Simulation summary

At the TASK on r²SCAN+rVV10 geometries level, 2H-WS2:Te (P63/mmc, 6.25% S-site substitution, [Te] = 2.3×10²¹ cm⁻³) (layered bulk, neutral dopants in a periodic supercell, undoped r2SCAN+rVV10 lattice parameters, without SOC) (remark: not checked against measurements) shows a conduction band edge shift ΔE_c on doping (lowest split level) of -0.114 eV, a fraction of conduction-band-edge spectral weight in the lowest of the split levels of 47 %, a change in energy on doping of the second-lowest level arising from the conduction band edge splitting of -0.019 eV and a spectral weight (split conduction band edge, 2nd-lowest level) of 47 %.

At the TASK on r²SCAN geometries level, SnO2 (P42/mnm) with Te on 4.17% of the Sn sites (1.1×10²¹ cm⁻³) (periodic array of neutral dopants, at the undoped r2SCAN lattice, no spin-orbit coupling) (remark: not checked against measurements; the conduction band edge is ill-defined) shows a conduction band edge shift ΔE_c on doping (lowest split level) of -1.250 eV, a fraction of conduction-band-edge spectral weight in the lowest of the split levels of 41 %, a change in energy on doping of the second-lowest level arising from the conduction band edge splitting of 0.608 eV and a spectral weight (split conduction band edge, 2nd-lowest level) of 57 %.

At the TASK on r²SCAN geometries level, C-doped BAs (F-43m, 5.7×10²⁰ cm⁻³, 1.56% of B sites substituted) (regularly spaced neutral dopants, constrained to the pristine r2SCAN cell, no SO coupling) (remark: not checked against measurements; its carriers are neither clearly free nor bound) shows a conduction band edge shift ΔE_c on doping (lowest split level) of -0.134 eV, a fraction of conduction-band-edge spectral weight in the lowest of the split levels of 60 %, a change in energy on doping of the second-lowest level arising from the conduction band edge splitting of -0.009 eV, a spectral weight (split conduction band edge, 2nd-lowest level) of 30 %, a doping-induced shift of the third-lowest CBM sublevel of 0.501 eV and a third-lowest split CB-edge level spectral weight of 9 %.

At the TASK on r²SCAN geometries level, InGaZnO4 in the R3m structure with 25% Sb occupancy of the Zn positions (dopant density 3.1×10²¹ cm⁻³) (Ga/Zn layered crystal (distinct Ga and Zn layers), neutral dopant superlattice, pristine r2SCAN lattice constants, dopant site symmetry 1, without spin-orbit coupling) (remark: not checked against measurements; the host is distorted throughout the cell; another form is close in energy, and other methods may prefer it; its carriers are neither clearly free nor bound; the conduction band edge is ill-defined) shows a conduction band edge shift ΔE_c on doping (lowest split level) of -2.226 eV, a fraction of conduction-band-edge spectral weight in the lowest of the split levels of 25 %, a change in energy on doping of the second-lowest level arising from the conduction band edge splitting of 0.542 eV and a spectral weight (split conduction band edge, 2nd-lowest level) of 66 %.

At the LAK on r²SCAN geometries level, InGaZnO4 (R3m) with As on 11.1% of the In sites (1.4×10²¹ cm⁻³) (crystal with Ga and Zn in separate layers, periodic array of neutral dopants, at the undoped r2SCAN lattice, site symmetry m, no spin-orbit coupling) (remark: not checked against measurements; another form is close in energy, and other methods may prefer it; the conduction band edge is ill-defined) shows a conduction band edge shift ΔE_c on doping (lowest split level) of -1.334 eV, a fraction of conduction-band-edge spectral weight in the lowest of the split levels of 27 %, a change in energy on doping of the second-lowest level arising from the conduction band edge splitting of 0.411 eV and a spectral weight (split conduction band edge, 2nd-lowest level) of 70 %.

At the r²SCAN level, InP (F-43m) with F on 3.12% of the P sites (6.1×10²⁰ cm⁻³) (periodic array of neutral dopants, at the undoped r2SCAN+rVV10 lattice, site symmetry mm2, no spin-orbit coupling) (remark: not checked against measurements; another form is close in energy, and other methods may prefer it) shows a conduction band edge shift ΔE_c on doping (lowest split level) of -1.703 eV, a fraction of conduction-band-edge spectral weight in the lowest of the split levels of 10 %, a change in energy on doping of the second-lowest level arising from the conduction band edge splitting of 0.165 eV and a spectral weight (split conduction band edge, 2nd-lowest level) of 80 %.

According to TASK on r²SCAN geometries, molybdenum-doped In2O3 (Ia-3) containing 4.8×10²⁰ cm⁻³ of substitutional Mo_In (1.56% of that sublattice) (neutral dopant in a periodic supercell, site coordinated by 6 O, undoped r2SCAN lattice parameters, site symmetry -3, without SOC) (remark: not checked against measurements; another form is close in energy, and other methods may prefer it; dopant states pin the Fermi level, so the carrier count is an estimate) has a change in energy on doping of the lowest component of the split majority-spin conduction band edge of -0.090 eV, a spectral weight of the lowest level arising from conduction-band-edge splitting in the majority-spin channel of 31 %, a majority-spin energy shift due to doping of the second-lowest-lying level of the split conduction band bottom of 0.080 eV and a majority-spin spectral weight of the second-lowest split conduction-band-edge level of 68 %.

At the TASK on r²SCAN geometries level, the 4H polytype of SiC (P6₃mc) in which titanium occupies 1.56% of the carbon sites (7.6×10²⁰ dopants per cm³) (neutral dopant in a periodic supercell, quasi-cubic site with 4 Si neighbors, undoped r2SCAN lattice parameters, C_s site symmetry, without SOC) (remark: not checked against measurements) shows a conduction band edge shift ΔE_c on doping (lowest split level) of -0.049 eV, a fraction of conduction-band-edge spectral weight in the lowest of the split levels of 52 %, a change in energy on doping of the second-lowest level arising from the conduction band edge splitting of 0.081 eV, a spectral weight (split conduction band edge, 2nd-lowest level) of 8 %, a doping-induced shift of the third-lowest CBM sublevel of 0.377 eV and a third-lowest split CB-edge level spectral weight of 19 %.

According to LAK on r²SCAN+rVV10 geometries, 2H-MoS2:F (P63/mmc, 6.25% S-site substitution, [F] = 2.3×10²¹ cm⁻³) (bulk, supercell with neutral dopants, fixed undoped r2SCAN+rVV10 lattice, Wyckoff site symmetry m, spin-orbit coupling omitted) (remark: not checked against measurements; another form is close in energy, and other methods may prefer it) has a change in energy on doping of the lowest component of the split majority-spin conduction band edge of -0.229 eV, a spectral weight of the lowest level arising from conduction-band-edge splitting in the majority-spin channel of 24 %, a majority-spin energy shift due to doping of the second-lowest-lying level of the split conduction band bottom of -0.051 eV, a majority-spin spectral weight of the second-lowest split conduction-band-edge level of 14 %, a doping shift of the third-lowest level of the split conduction-band edge in the majority-spin channel of 0.053 eV and a spectral weight of the third-lowest level into which the conduction band edge splits, majority spin of 19 %.

According to LAK on r²SCAN geometries, InP:Pb (F-43m, [Pb] = 1.2×10²¹ cm⁻³, 6.25% of the In sublattice) (neutral dopants in a periodic supercell, lattice constants fixed at the undoped r2SCAN+rVV10 values, without SOC) (remark: not checked against measurements; its carriers are neither clearly free nor bound; the conduction band edge is ill-defined) has a change in energy on doping of the lowest component of the split majority-spin conduction band edge of -0.794 eV, a spectral weight of the lowest level arising from conduction-band-edge splitting in the majority-spin channel of 43 %, a majority-spin energy shift due to doping of the second-lowest-lying level of the split conduction band bottom of 0.304 eV and a majority-spin spectral weight of the second-lowest split conduction-band-edge level of 55 %.

According to r²SCAN on r²SCAN+rVV10 geometries, 2H-MoS2 (P63/mmc) with Re on 3.12% of the Mo sites (5.8×10²⁰ cm⁻³) (bulk layered crystal, periodic array of neutral dopants, at the undoped r2SCAN+rVV10 lattice, no spin-orbit coupling) (remark: not checked against measurements) has a conduction band edge shift ΔE_c on doping (lowest split level) of -0.049 eV, a fraction of conduction-band-edge spectral weight in the lowest of the split levels of 72 %, a change in energy on doping of the second-lowest level arising from the conduction band edge splitting of -0.001 eV and a spectral weight (split conduction band edge, 2nd-lowest level) of 26 %.

According to HSE06 on r²SCAN geometries, BAs:O (F-43m, [O] = 1.1×10²¹ cm⁻³, 3.12% of the As sublattice) (periodically arranged neutral dopants, cell fixed to the undoped r2SCAN one, site point group mm2, spin-orbit interaction omitted) (remark: not checked against measurements; another form is close in energy, and other methods may prefer it; the conduction band edge is ill-defined) has a doping-induced shift of the lowest level of the split conduction band edge (minority spin) of -0.344 eV, a spectral weight w of the lowest-lying sublevel of the minority-spin conduction-band edge of 28 %, a shift due to doping of the second-lowest minority-spin level arising from the splitting of the conduction band minimum (CBM) of 0.039 eV, a share of the conduction-band-edge spectral weight in its second-lowest split component (minority spin) of 18 %, a minority-spin shift of the third-lowest conduction-band-edge sublevel upon doping of 0.360 eV and a spectral weight of the third-lowest CBM-derived level (minority spin) of 49 %.